First-principles data

At the DFT (r2SCAN) level, Sc4MnRu (space group Pmmn) shows a density of states within about 0.4 eV of the Fermi energy of 0.828 states/eV per atom, a spin polarisation in the vicinity of the Fermi level of -8.98 % and a max. atomic spin moment m$_{s}$ of 3.878 μB. According to DFT-PBEsol, Mg2HfGeO6 (space group R3) (R3 order with 46% unlike pairs) has a mean atomic volume of 10.5 Å^3/atom. According to HISS, K$_{2}$PdSe$_{2}$ (space group No. 36) has a calculated bandgap energy of 2.43 eV. According to HSEsol, Rh$_{3}$Ni$_{3}$Cu$_{2}$Al$_{8}$ (space group No. 123) has a calculated bandgap energy of 0.00 eV. According to PBEsol+DMFT, Mo$_{4}$HfSiN$_{2}$ (space group No. 187) has a highest long-lived on-site d-electron moment in the paramagnetic (PM) phase of 0.187 μB, a largest instantaneous d-shell magnetic moment of 1.779 μB and an effective mass enhancement of 1.124. At the hybrid DFT (HSE06) level, Pb$_{2}$CdSSe$_{2}$ (space group No. 107) shows a calculated minimum direct band gap of 1.364 eV. According to rev-vdW-DF2, C$_{5}$H$_{13}$N$_{3}$O$_{3}$ (space group No. 2) (biaxially strained by -2% in the (001) plane) (remark: doubtful) has an effective mass of electrons of 6.74 m0. At the r2SCAN+rVV10 level, W$_{2}$TiMoSe$_{8}$ (space group No. 25) shows a formation energy from the elements of -0.75 eV per atom.